## product-side complex on the gas-phase ligand-exchange pathway from MoO₂I₂ + SiH(CH₃)₃ to MoH(O)₂I + SiI(CH₃)₃, singlet state
ωB97X-D3(BJ) results
Si–I separation for the bond created by the reaction: 2.50 Å
Mayer bond order (MBO) of the Si–I bond created during the reaction: 0.91

## calcium fluoride (Fm3̄m), zinc-for-calcium substitution, under the most favourable growth conditions for the dopant, Δμ_Zn = 0 eV and Δμ_Ca = -4.92 eV relative to the elemental phases
r²SCAN with HSE06 band edges results
remark: not checked against measurements
defect formation energy of the 0 charge state for E_F at the valence band edge: 0.74 eV
defect formation energy of the -1 charge state for E_F at the valence band edge: 8.49 eV
defect formation energy of the -2 charge state for E_F at the valence band edge: 16.10 eV
formation energy ΔE_f with the Fermi level at the center of the bandgap: 0.74 eV